alpha-cristobalite SiO2 (P41212, no. 92) by GLLB-SC → computed largest gap near EF 10.00 eV, computed HOMO-LUMO gap 10.00 eV [experiment: SiO2 (quartz, P3121): band gap = 9.0 eV (approximate)]
Hf3Zr3C2N4 (P3m1, no. 156), P_C (next to 6 Zr), on 1 of 6 sublattice sites by rMS-RPBEl → density of states N(E) averaged over approximately EF ± 0.4 eV 0.268 states/eV per atom
K2NiF4-type Ca2SiO4 by DD-r2SCANH → computed largest gap near EF 7.622 eV, computed HOMO-LUMO gap 7.622 eV
Cu6Al (R-3m), (11-20) surface, 3.9 Å film by HISS → computed Eg 0.00 eV
Ti3B4 (C2/m, no. 12), Ag_Ti (7-fold site), on 1 of 15 sublattice sites by r2SCAN-L (remark: doubtful: it includes the strain energy of another functional's geometry) → substitution energy E_sub 3.57 eV
MgTi5N6 (C2/m, no. 12), W_Ti (site 3 of 3), on 1 of 15 sublattice sites by HSE06 → density of states N(E) averaged over approximately EF ± 0.4 eV 0.226 states/eV per atom
Ir2Co2PtAl5 (P-1, no. 2), Pb_Al (next to 6 Al, 3 Co, 4 Ir and 1 Pt), on 1 of 15 sublattice sites by LDA (remark: doubtful: it includes the strain energy of another functional's geometry) → substitution energy E_sub 4.25 eV
Ir5In2Sn5 (I4mm, no. 107), Ge_In, on 1 of 6 sublattice sites by HSE06 (remark: doubtful: the average over energy may be far from the value at the Fermi level itself, and can even change the other way) → density of states N(E) averaged over approximately EF ± 0.4 eV 0.326 states/eV per atom